compound, space group, functional, result
SrPtCuIn5, Imm2, r²SCAN, In 5p PDOS per atom integrated over occupied states 2.2; occupied In 5p band centre relative to E_F -3.41 eV
monoclinic At1 Bi1 Br4, "C2/c, no. 15", r2SCAN+rVV10, Bi 6s PDOS per atom integrated over occupied states 2.0; Bi 6s-band center vs. VBM (occupied states) -10.18 eV; Bi 6p PDOS per atom integrated over occupied states 2.0; At 6p PDOS per atom integrated over occupied states 4.8; At 6p-band center vs. VBM (occupied states) -1.56 eV; Br 4p PDOS per atom integrated over occupied states 5.3